Computed values

Crystal, Symmetry, Case, Theory, Result
Ti3SnO8, "Immm, no. 71", -, r2SCAN+rVV10, density 5.02 g/cm³; energy above competing phases 33 meV/atom; cohesive energy 6.41 eV/atom
Pb3WN4, "I-43m, no. 217", -, DFT-HSE06, theoretical band gap 1.55 eV
CsCdSbTe3, Cmcm, -, DFT-r2SCAN, magnetic moment 0.00 μB per atom
AuVO3, "Imma, no. 74", (112)-oriented surface, DFT-r2SCAN, surface energy 0.33 J/m²
Sc3SeS3, "Cc, no. 9", -, DFT-r2SCAN, theoretical band gap 0.00 eV
magnesium metaniobate, "Pbcn, no. 60", (110)-oriented surface, DFT-r2SCAN, surface energy 1.12 J/m²
Cu3In, "P6_3/mmc, no. 194", -, DFT-r2SCAN, volume 13.8 Å³ per atom
BiCdO2Cl, "Pnma, no. 62", -, "r2SCAN with the gap of HSE06, with independent particles", film's extinction coefficient k at 193 nm 0.90; film's refractive index n at 193 nm 2.24
TmGaF6, Fm-3m, -, DFT-r2SCAN, volume 16.1 Å³ per atom
TiNbVO6, P21, -, "HSE06, on the structure from r2SCAN", electronic permittivity 5.69
Li3Ti4Pd2Pt2In3Sn, "Cm, no. 8", -, r2SCAN+rVV10, volume 16.4 Å³ per atom
RaSrCu4O8, "Pmmm, no. 47", -, DFT-HSE06, theoretical band gap 2.57 eV